| Compound | Symmetry | System | Theory | Remark | Result |
|---|---|---|---|---|---|
| rutile TiO2 supercell (8 formula units) with 1 Sn substituting for Ti | - | (001) film at -2% biaxial strain, space group Immm, the ideal rutile cell's axes a ≤ b | LDA | the same calculation in r2SCAN+rVV10 missed its lab check; functionals give different space groups; r2SCAN+rVV10 missed a lab check of how strain shifts anatase's soft mode; undoped rutile TiO2 comes out much too soft | soft-mode frequency along the a axis 50 cm-1; soft-mode frequency (E ∥ b) 50 cm-1; soft-mode frequency (E ∥ c) 91 cm-1; proportion of the ionic dielectric response along a arising from the soft phonon 0.50; proportion of the ionic dielectric response along b arising from the soft phonon 0.50; Δε_soft/ε_ion along c 0.50 |
| isolated I⁰–Cs⁰ atom pair | - | lowest-energy spin-unrestricted solution found | scalar-relativistic r2SCAN | - | net number of unpaired electrons at 1 Å 2; net number of unpaired electrons at 1.1 Å 2; net number of unpaired electrons at 1.2 Å 2; net number of unpaired electrons at 1.3 Å 2; net number of unpaired electrons at 1.4 Å 2; net number of unpaired electrons at 1.5 Å 2 |
| clean Si(100)-p(2×2) with buckled dimers | - | surface Si atom (bonded to 3 Si, and to Ta of the adsorbate; 0.3 Å below the adsorbate-free surface's top heavy atom) beside reacted TaCl5 (split into Cl4Ta (on Si) and Cl (on Si)), adsorbate coverage of 0.85 per nm² | r2SCAN+rVV10 | other products may be lower | smallest bonded Si–Si distance 2.36 Å; d_max(Si–Si) 2.44 Å; Si–Ta bond length to the adsorbate 2.49 Å |
| amorphous Ga2O3 | - | O atom (bonded to 3 Ga; 3.48 Å from the defect) at an O vacancy holding one H (charge +1; as H on metal; the missing O was bonded to 3 Ga; nearest metals Ga at 1.7 Å, Ga at 1.9 Å, Ga at 2.5 Å, Ga at 3.1 Å and Ga at 3.5 Å) | HSE06 on r2SCAN geometries | such values missed their lab check; a learned potential made the glass | C_Q(¹⁷O) 6.09 MHz |
| bare TiN(100) | - | bis(ethylbenzene)molybdenum adsorbed on a full inhibitor layer of bis(dimethylamino)dimethylsilane (bound by SiMe2(NMe2)2 → SiC4H12N* + C2H6N*; 1.1 per nm²), 1.78 nm² cell | rev-vdW-DF2//r2SCAN+rVV10 | not checked against measurements; a structure isn't fully relaxed | E_ads of the molecule (negative = bound) -0.66 eV |
| a-InGaZnO4 cooled at a rate of 3 × 10¹² K/s | - | O atom (neighbours Zn at 1.91 Å (which has 4 O), In at 2.07 Å (5 O), In at 2.07 Å (6 O); 2.41 Å from the defect) at interstitial H (charge 0; as H on metal; nearest metals Zn at 1.7 Å, Zn at 1.7 Å, Ga at 2.8 Å, In at 3.1 Å and In at 3.2 Å) | HSE06 on r2SCAN geometries | a learned potential made the glass; the structure isn't a minimum in HSE06; this form is never the stable one in HSE06 | A_iso(¹⁷O) -27.3 MHz; ¹⁷O hyperfine principal value (smallest in magnitude) 1.5 MHz; ¹⁷O hyperfine principal value (intermediate in magnitude) 1.9 MHz; ¹⁷O hyperfine tensor eigenvalue of greatest magnitude -85.3 MHz |
| bare (111) face of copper | - | full inhibitor layer of 1,3-diisopropylimidazol-2-ylidene (bound by IiPr → IiPr*), 1.48 nm² surface unit cell, packing density 1.3 molecules/nm² | optB88-vdW//r2SCAN+rVV10 | r2SCAN+rVV10 missed its lab check on layers' densities and losses | mean ΔE_rxn per molecule -2.09 eV; reaction energy for re-adsorption of the most weakly bound molecule -2.07 eV |
| Ge at the Σ5 (210)[001] symmetric tilt grain boundary in bcc Mo | - | substituting for Mo 2.4 Å from the boundary plane, one solute atom per 0.89 nm² | r²SCAN | this method missed its lab check | ΔE_seg (bulk Mo substitutional reference, negative = exothermic segregation) -0.44 eV |
| otherwise H-covered Si0.25Ge0.75(001)-2×1, strained to the lattice of Si (−3.0%) | - | reaction Cl* + H* → HCl(g) (recombinative desorption) at the two atoms of one dimer (Si-Cl and Si-H), 2.36 nm² cell | HSE06-D3(BJ)//r2SCAN+rVV10 with a ωB97M-V cluster correction | not checked against measurements; one random arrangement of the alloy | reaction energy including product desorption 3.09 eV |
| Ru(10-15): CCHCHCHCHC* → 2 CHCHC* | - | - | optB88-vdW//rev-vdW-DF2 | not checked against measurements | ΔE of reaction with adsorbates at infinite separation -0.11 eV |
| Si2N2O | Cmc21 | interstitial H next to interstitial H, charge 0, Cs symmetry, local vibrational mode: the only one, mainly a stretch of H-H | PBEsol at r2SCAN's lattice | - | harmonic frequency 4250 cm-1 |
| Te-substitutional W in freestanding ML 2H-WTe2 | - | - | r2SCAN+rVV10 + SOC | such values missed their lab check | trap level E_t − E_v (+1/0) 0.08 eV; trap depth E_c − E_t (+1/0) 0.77 eV; ε(+1/0) vs. vacuum -4.51 eV; trap level E_t − E_v (0/-1) 0.58 eV; trap depth E_c − E_t (0/-1) 0.27 eV; ε(0/-1) vs. vacuum -4.01 eV |
| ScGe2 | Cmcm | r2SCAN structure, axes c < a < b | r2SCAN + SOC + Boltzmann transport with a constant mean free path | the same calculation in r2SCAN missed its lab check; so anisotropic that a polycrystal's value can lie far from the mean | apparent carrier density 1/(e·abs(⟨R_H⟩)) at 295 K 3.14 ×10²² cm⁻³; Hall mobility μ_H at 295 K per nanometer of mean free path 1.54 cm²/(V s) |
| amorphous In-Zn oxide (In:Zn = 1:1) | - | O atom (bonded to 2 In and 3 Zn at 1.97 to 2.37 Å), defect-free, quenched sample 4 | HSE06 on r2SCAN geometries | such values missed their lab check; a learned potential made the glass | C_Q(¹⁷O) -1.71 MHz |
| methylated a-SiO2 (SiOCH model) with 2.8 Si-CH3 and 1.4 OH per nm² | - | reaction Ru(tmm)(CO)3 → Ru(tmm)(CO)2* + CO (Ru(tmm)(CO)3 = tricarbonyl(trimethylenemethane)ruthenium) at a full inhibitor layer of (dimethylamino)dimethyl(3,3,3-trifluoropropyl)silane (bound by SiMe2(C2H4CF3)(NMe2) + H* → SiC5H10F3* + C2H7N; 0.7 per nm²), 1.45 nm² supercell, gas pressure 10 Pa | transition-state theory on r2SCAN+rVV10 | not checked against measurements; one patch of a glass that a learned potential made; the slab may have a lower form; with estimated vibrations | Arrhenius activation energy of the reaction from the adsorbed state at 250 °C 1.91 eV; log₁₀ of the Arrhenius prefactor for the surface reaction starting from the adsorbed state, in s⁻¹, at 250 °C 13.1; base-10 logarithm of the unimolecular rate constant from the adsorbed state in s⁻¹ at 250 °C -5.4; common logarithm of the rate coefficient for the reverse process (per second) at 250 °C 12.3; Arrhenius activation energy for desorption of the gaseous product at 250 °C 0.16 eV; log10 of the pre-exponential of the product desorption step in s⁻¹ at 250 °C 14.0 |
| an isolated pair of neutral Be and Xe atoms | - | lowest electronic state found, positive if the Xe end is positive | scalar-relativistic r2SCAN | - | electric dipole moment μ(r = 2.6 Å) 3.08 D; electric dipole moment μ(r = 2.8 Å) 2.27 D; electric dipole moment μ(r = 3 Å) 1.63 D; electric dipole moment μ(r = 3.25 Å) 1.03 D; electric dipole moment μ(r = 3.5 Å) 0.63 D; electric dipole moment μ(r = 3.75 Å) 0.37 D |
| interstitial H near the interface of monoclinic HfO2(001) on amorphous SiO2 | - | 4.4 Å into the amorphous SiO2 from interface 2, bonded to 1 O at charge +1, bonded to 1 Si at charge -1 | HSE | one site in one model; a metastable level; this method missed its lab check; includes rebonding | offset ΔQ of the potential energy minima in the configuration coordinate diagram, 0/-1 7.4 amu^½ Å |
| the gas-phase addition MoO2Cl2 + CH3OH → MoO(CH3O)(OH)Cl2 | - | - | ωB97X-D3(BJ) | - | singlet TS entropy relative to isolated reactants (T = 298 K, p = 1 bar) -166.3 J/(mol K); ΔZPVE from the separated reactants to the singlet TS -5.5 kJ mol⁻¹ |
| gaseous SiEt(OMe)2 | - | name: ethyldimethoxosilicon | B2GP-PLYP-D3(BJ)//ωB97X-D3(BJ) | not checked against measurements | vertical IP 7.14 eV; ionization energy (adiabatic) 5.79 eV; vertical electron affinity 0.30 eV; EA_adiab 1.06 eV; vertical detachment energy of the anion 1.81 eV |
| In-Ga-Zn oxide (amorphous, 3:1:1 metal atomic ratio) | - | O atom (neighbours Ga at 1.80 Å (which has 4 O), Zn at 1.94 Å (4 O), In at 2.12 Å (5 O); 2.45 Å from the defect) at interstitial H (charge -1; as H on metal; nearest metals Ga at 1.6 Å, Ga at 2.1 Å, Ga at 3.1 Å, In at 3.2 Å and In at 3.2 Å) | r²SCAN | such values missed their lab check; a learned potential made the glass; usually not the lowest form at this charge | C_Q(¹⁷O) 4.07 MHz; η (EFG) 0.60 |
| amorphous In2O3 with an amorphous HfO2 overlayer | - | O vacancy with added 2 H (charge +4; 0.3 Å into the amorphous In2O3 from the interface; nearest its centre are O at 1.7 Å, Hf at 1.9 Å and O at 2.0 Å) in a stack | PBEsol on HSE06 geometries | atoms' shifts narrowly missed their lab check; one small model of the interface; includes a wider rearrangement of the stack; atoms move off their sites; the passivant doesn't stay bonded at the defect | defect-induced In 3d BE shift in the initial-state approximation (one atom, 3.6 Å from the defect center) 0.60 eV; defect-induced O 1s BE shift in the initial-state approximation (one atom, 4.1 Å from the defect center) 0.50 eV; defect-induced Hf 4f BE shift in the initial-state approximation (one atom, 5.0 Å from the defect center) 0.21 eV; defect-induced Hf 4f BE shift in the initial-state approximation (one atom, 5.1 Å from the defect center) 0.20 eV; defect-induced In 3d BE shift in the initial-state approximation (one atom, 5.2 Å from the defect center) 0.34 eV; defect-induced O 1s BE shift in the initial-state approximation (one atom, 5.6 Å from the defect center) 0.06 eV |
| CH2CHCH2(ads) → CH2CHCH(ads) + H(ads) on CoSi2(111) (Si termination, Si precoverage 16.1 nm⁻²) | - | surface cell area 1.12 nm² | RPBE//rev-vdW-DF2 | - | activation energy from the adsorbed reactant 1.46 eV; E_TS − E(separately adsorbed products) 1.35 eV |
| wurtzite Al0.83Sc0.17N with Ga on 8.33% of the cation sites | - | stress-free, one quasi-random Al36Sc8Ga4N48 cell, uniform polarization reversal through the layered hexagonal structure | HSE06 on r2SCAN+rVV10 geometries | - | calculated electronic band gap (at the transition state) 3.55 eV |
| In-Ga-Zn oxide (amorphous, 2:1:1 metal atomic ratio) | - | hydroxyl's O at interstitial H (charge +1) | LAK on r2SCAN geometries | such values missed their lab check; a learned potential made the glass; some sites aren't minima in HSE06; some sites include a lasting rearrangement of the glass | ¹⁷O NMR quadrupolar coupling magnitude abs(C_Q), averaged over 27 sites 5.35 MHz; min abs(C_Q) of ¹⁷O over 27 sites 3.23 MHz; 27-site maximum of the magnitude of C_Q = eQV_zz/h for O-17 7.32 MHz; 1σ scatter of absolute ¹⁷O C_Q values over 27 sites 1.03 MHz; 6-site mean of the magnitude of C_Q = eQV_zz/h for O-17 bound to 2 In and 1 Zn 5.32 MHz; size of the quadrupole coupling C_Q of ¹⁷O (mean over the 7 sites where it's bonded to 3 In) 6.06 MHz |